Computed values

- alpha-quartz SiO2 (P3221), nitrogen substitutional on oxygen paired with a hydrogen interstitial defect, N↑ − N↓ equivalent to 1 μB at q = -1 and 0 μB at q = -2, higher-lying local minimum at q = -2: HISS (remark: one charge is never the lowest (negative U); the pair isn't bound at some charges; this method missed its lab check) E(2−/−) - E_VBM 7.00 eV, E_CBM - E(2−/−) 1.97 eV